PET-OMat-S (machine-learned potential) gives face-centered cubic Sc a shear modulus (Hill average) of 20.47 GPa, a Young's modulus (Hill average) of 53.91 GPa, an elastic constant C11 of 63.30 GPa, an elastic constant C12 of 42.00 GPa, an elastic constant C44 of 31.63 GPa and a Poisson's ratio (Hill average) of 0.317. In the lab, Sc (hcp, α, P63/mmc) shows a Poisson's ratio of 0.279 (298 K). In the lab, Sc (α, close-packed hexagonal, P63/mmc) shows a shear modulus of 29.1 GPa (300 K). In the lab, Sc (α, hcp, P63/mmc) shows a Young's modulus of 75.2 GPa (300 K).
GGA-PBE gives C15 NaPt2 (Fd-3m) (at 2.5 GPa) a density of states within about 0.2 eV of the Fermi level of 0.377 states/eV per atom.
GGA-PBE predicts that ReO3-type O3W (-3% biaxial strain in the (110) plane, other dimensions held) (remark: doubtful) has a lowest optical phonon at the zone centre (negative if imaginary) of -258.2 cm⁻¹.
rev-vdW-DF2 gives InSn (Cmme) a density of states within about 0.2 eV of the Fermi level of 0.485 states/eV per atom and a mean Fermi velocity of 10.16 10⁵ m/s.
GGA-PBE predicts that BeSeTeZn (P3m1) has a density of 5.014 g/cm³, a mean distance to the nearest neighbour of 2.430 Å, a lattice constant a of 4.013 Å, a lattice constant c of 6.671 Å and a mean distance from the Be site to its 4 nearest neighbours of 2.415 Å.
GGA-PBE gives InN6Sc5 (C2/m) (+1.6% biaxial strain in the (001) plane) a calculated band gap of 0.65 eV.
rev-vdW-DF2 predicts that SnC (P-6m2) has a calculated band gap of 0.00 eV.
PET-MAD-S 1.6 (machine-learned potential) gives C2GeMgZr4 (P-6m2) a lowest optical phonon at the zone centre (negative if imaginary) of 64.77 cm⁻¹.
GGA-PBEsol predicts that Ga5P2As2Sb (Cm) (-1.5% biaxial strain in the (001) plane) has an energy relative to the unstrained cell of 4.623 meV/atom and a mean in-plane stress, positive in tension of -2.101 GPa.
GGA-PBEsol predicts that ordered Zr0.5Ti0.5S2 (P4/nbm) (remark: doubtful: the gap is so narrow that the bands may be inverted) has a mean electron effective mass of 0.72 electron masses.
PBE0 gives calcite-type CNiO3 (remark: not the ground state) a net magnetic moment of 0.40 μB per atom.
LDA gives NaO9Sb3 (P6/mmm) (+1% biaxial strain in the (0001) plane) (remark: doubtful) a density of states within about 0.4 eV of the Fermi level of 0.519 states/eV per atom.